Computed values

1. monoclinic CuGe2P3 [Cc]: HSE06 hybrid DFT calculated energy gap 0.68 eV; vs observed: CuGe2P3 (phase not stated): band gap 0.9 eV (298 K)
2. hexagonal AlRbSbH [P6_3mc]: revTPSS enthalpy of formation -0.36 eV atom⁻¹
3. tetragonal Pb3SnS2SeTe [I4mm]: HSE06 hybrid DFT calculated lowest direct bandgap 0.163 eV
4. tetragonal MnAl [P4/mmm]: GGA-PBEsol (remark: not the ground state) density of states N(E) averaged over approximately EF ± 0.4 eV 1.404 states/eV per atom, largest local magnetic moment (spin contribution) 1.620 μ_B; vs observed: MnAl (τ, P4/mmm): ordered moment 1.94 μB (for Mn)